Simulation summary

TcTa₂ [I4/mmm] / r²SCAN+rVV10 / E_form: -0.45 eV per atom
AuAs2 [Pa-3] / r2SCAN / E_form: 0.00 eV per atom
Ga₂Mg₆La [P4/mmm] / r2SCAN / E_form: -0.29 eV per atom
Ga₃Ba₂Ge [P-6m2] / r2SCAN / E_form: -0.61 eV per atom